{"compound": "coincidence interface of RuAl(110) with Al-terminated α-Al2O3(0001)", "system": "commensurate 8:5 interface supercell, rotated 0°, Al2O3 strained 2.3%/0.3%", "method": "r²SCAN+rVV10", "remark": "not checked against measurements; an idealized interface; a lower structure may exist; the conductor's atoms have changed the termination; the interface was relaxed in a higher electronic state", "work of separation for cohesive failure in the RuAl, leaving its interfacial layer bonded to the other side [J m-2]": 4.81}